Computed values

Formula, Symmetry, System, Functional, Result
titanium iridium nitride Ti3IrN, Imma, (031) surface, DFT-r2SCAN, WF 4.14 eV
LiTi18Ga6C6, Cm, no spin, DFT-r2SCAN, V/N 14.0 A^3/atom
IrZnIn, Pmmm, -, DFT-r2SCAN, V/N 19.0 A^3/atom
Zr4N, Cmce, (010) surface, DFT-r2SCAN, H2 adsorption energy ΔE_ads in the molecular state from r2SCAN -0.29 eV
silver copper selenide AgCuSe2, P2_1/c, -, DFT-r2SCAN, V/N 20.3 A^3/atom
copper magnesium manganese oxide Cu8MgMn7O16, P-1, -, r2SCAN+U, heat of formation -1.55 eV atom⁻¹
LuYO4, Cm, -, DFT-HSE06, "computed smallest direct band-gap energy E_g,dir 5.99 eV; ρ_calc 7.25 g/cc; energy above the convex hull of competing phases 40 meV atom⁻¹"
Sr2Zn5Ga3, P4mm, -, DFT-r2SCAN, shear modulus of elasticity 36 GPa; Young's modulus 89 GPa